DFT results

gas-phase reaction e + BH2(CO) → BH(CO) + H⁺ + 2e
functional: ωB97M-V//ωB97X-D3(BJ)
remark: not checked against measurements
0 K thermochemical limit for the reaction: 17.27 eV